1T-tin diselenide (space group P-3m1), +2.4% isotropic strain within the (0001) plane by GW (G0W0 from PBE) (remark: doubtful: the step to a band edge, which was taken from another method's bands, may not hold here) → computed electronic band gap 0.49 eV [measured: unstrained SnSe2 (P-3m1): band gap 1.03 eV]
PdSnSb2 (space group R3m) by LDA → computed electronic band gap 0.00 eV